crystal & case & method & remark & ΔE_seg referenced to the film's central layers (negative if exothermic) [eV per La] \\
\hline
M-phase (P21/c) Hf0.5Zr0.5O2 (001) film with 6 layers of metal ions and vacuum on both sides & Hf and Zr in alternate planes, 2×1 cell, bare, doped with 1 La for Hf and 1 interstitial H per 53 Å² cell, dopants in the outermost cation layer at the face with the lower vacuum level before doping & r²SCAN+rVV10 & this method missed its lab check & -2.700 \\
a free-standing (101) film of 6 cation layers cut from tetragonal (P42/nmc) ZrO2 & indexed on a 3.6 × 3.6 × 5.2 Å cell, with 2 H2O taken up on each face, doped with 2 La for Zr and 1 O vacancy per 45 Å² cell, dopants in the outermost cation layer & r²SCAN+rVV10 & this method missed its lab check; includes a lasting rearrangement of the host & -0.749 \\